compound, symmetry, case, functional, remark, defect formation enthalpy ΔHf [eV]
HfTi3Ge2Si6, C2, "neutral Si vacancy (next to 4 Ge, 1 Hf, 5 Si and 4 Ti), 36-atom cell, from the pure elements", MACE-MPA-0 (machine-learned potential), -, 1.8
NbCo2Al3, "P4/mmm, no. 123", "neutral v(Co) center, 24-atom cell, from the pure elements", r2SCAN meta-GGA, -, 1.1
LaRhGa6, "P4/mmm, no. 123", "neutral Ar(i) center, 32-atom cell, from the pure elements", r2SCAN+SOC, doubtful: it includes the strain energy of another functional's geometry, 6.0
In3Ga4AsSb6, "P1, no. 1", "neutral v(In) center (site 3 of 3), 28-atom cell, from the pure elements", r2SCAN+rVV10, doubtful: it includes the strain energy of another functional's geometry, 2.5
LaMnRhGe2, "I-4m2, no. 119", "neutral Mn(Rh) center, 30-atom cell, from the pure elements", PET-OMat-S (machine-learned potential), -, 1.2
PtPd12In3, "P4/mmm, no. 123", "neutral v(Pd) center (site 5 of 5), 32-atom cell, from the pure elements", r2SCAN-L, doubtful: it includes the strain energy of another functional's geometry, 0.9
Mg3Pd4In2, "P-3m1, no. 164", "neutral Pd(In) center, 36-atom cell, from the pure elements", DFT (PBEsol), -, 0.5
Pt5NiGeSi2, "C2, no. 5", "neutral Pt(Ge) center, 36-atom cell, from the pure elements", DFT-LDA, doubtful: it includes the strain energy of another functional's geometry, 1.9
ZnInGeN3, "P21, no. 4", "neutral v(Zn) center, 36-atom cell, from the pure elements", HSE06 hybrid DFT, doubtful: it includes the strain energy of another functional's geometry, 5.2
FePt2Ni5, "Cmmm, no. 65", "neutral v(Ni) center (site 2 of 3), 32-atom cell, from the pure elements", DFT (PBEsol), -, 1.6
NiAl7, "Fm-3m, no. 225", "neutral v(Ni) center, 64-atom cell, Al-rich", HSE06 hybrid DFT, doubtful: it includes the strain energy of another functional's geometry, 0.6
ordered WS0.5Se1.5, "Imm2, no. 44", "neutral W(i) center, 24-atom cell, from the pure elements", r2SCAN+rVV10, "doubtful: the cells may differ in a second way, such as a distortion that only some of them made, so their differences needn't come from the stated change", 4.6